Simulation summary

Crystal; Space group; Method; Density of electronic states g(E) within roughly 0.4 eV on either side of the Fermi level [states/eV per atom]; Degree of spin polarisation around E_F [%]; Largest single-site spin moment (m_max) [Bohr magnetons]
WNb2TiSe8; Pmm2, No. 25; r2SCAN+D3(BJ); 0.374; 14.01; 0.466